| Compound | Symmetry | System | Functional | Remark | Formation energy [eV atom⁻¹] | observed |
|---|---|---|---|---|---|---|
| HfSeTe | No. 12 | - | r2SCAN+D3(BJ)-ATM | doubtful: it includes the strain energy of another functional's geometry | -1.3 | - |
| HfSn3Se4S4 | Pm | 4 + 4 superlattice | optB88-vdW | - | -0.7 | - |
| V$_{6}$NiSi | No. 115 | 2 + 2 superlattice | DFT (PBEsol) | - | -0.3 | - |
| ZrNbCN | No. 25 | 2 + 2 superlattice | PET-OMat-S (machine-learned potential) | - | -1.1 | - |
| Fe$_{2}$Pt$_{4}$CuNi | No. 123 | 1 + 1 superlattice | DFT (PBE) | not the ground state | -0.2 | - |
| Ba$_{3}$SrBi$_{2}$ | No. 71 | - | MACE-MPA-0 (machine-learned potential) | - | -0.8 | - |
| YAuGe | No. 186 | - | DFT (PBE) | - | -0.9 | - |
| TaSbNb2C2S2 | Pmn21 | 2 + 2 superlattice | AM05 | - | -0.1 | - |
| SnGePAs | Cm | - | DFT (PBEsol) | - | 0.0 | - |
| HfZrSn$_{2}$O$_{8}$ | No. 2 | 1 + 1 superlattice | r2SCAN meta-GGA | - | -2.8 | - |
| TaNbC2 | P-6m2 | - | DFT-LDA | doubtful: it includes the strain energy of another functional's geometry | -0.2 | - |
| ZrHfTiPdSi$_{4}$ | No. 6 | 2 + 2 superlattice | DFT-LDA | doubtful: it includes the strain energy of another functional's geometry | -0.7 | - |
| ZnInPS | No. 160 | - | DFT (PBEsol) | - | -0.4 | - |
| palladium bromide (PdBr$_{2}$) | No. 166 | - | rev-vdW-DF2 | - | -0.4 | PdBr2 (P21/c): formation enthalpy -104 kJ/mol |
| NaLaTiSnO6 | P4/mmm | 2 + 2 superlattice | SevenNet-l3i5 (machine-learned potential) | - | -2.6 | - |
| Mn3Fe3Ge2 | P-6m2 | - | SCAN | doubtful: it includes the strain energy of another functional's geometry | 0.0 | - |
| CuGaSeS | No. 81 | 2 + 2 superlattice | BLYP | doubtful: it includes the strain energy of another functional's geometry | -0.5 | - |
| Ag$_{2}$In$_{5}$Sn | No. 99 | - | DFT (PBEsol) | - | 0.0 | - |
| Hf$_{2}$CN | No. 187 | - | DFT (PBE) | doubtful: it includes the strain energy of another functional's geometry | -1.3 | - |
| Mn$_{2}$Al$_{2}$SiGe | No. 129 | 2 + 2 superlattice | SevenNet-0 (machine-learned potential) | - | -0.3 | - |
| WMoSe$_{2}$S$_{2}$ | No. 187 | 2 + 2 superlattice | rev-vdW-DF2 | doubtful: it includes the strain energy of another functional's geometry | -0.8 | - |
| BiSbTe$_{3}$ | - | nanosheet | r2SCAN meta-GGA | doubtful: it includes the strain energy of another functional's geometry | -0.2 | - |
| vacancy-ordered double perovskite cesium tin(IV) chloride | - | - | DFT (PBEsol) | - | -1.6 | - |
| SnPbSTe | No. 6 | 4 + 4 superlattice | MACE-MPA-0 (machine-learned potential) | - | -0.4 | - |